DFT results

4H-SiC, substitutional tin impurity at the carbon site, 4H structure, h site of the C sublattice, charge-neutral defect; PBEsol (partly with r2SCAN force constants) + T-matrix (remark: not checked against measurements; from a small supercell, whose images affect the defect strongly); phonon frequency at the scattering resonance 3.6 THz